Computed values

According to SevenNet-l3i5 (machine-learned potential), RuAl in P-6m2 (on the lattice of RuIr) has a lowest zone-center optical phonon frequency (negative if imaginary) of 161.2 cm-1. At the PET-MAD-S 1.6 (machine-learned potential) level, 9R metallic lithium in R-3m, rhombohedral (+2% uniaxial strain along [0001]) shows a lowest zone-center optical phonon frequency (negative if imaginary) of 102.2 cm-1. According to GGA-PBEsol, MoN2Nb in P-6m2, hexagonal (at 2.5 GPa) has a lowest zone-center optical phonon frequency (negative if imaginary) of 188.1 cm-1. According to GGA-PBEsol, SSeSnZn in R3m, rhombohedral has a lowest zone-center optical phonon frequency (negative if imaginary) of 25.78 cm-1.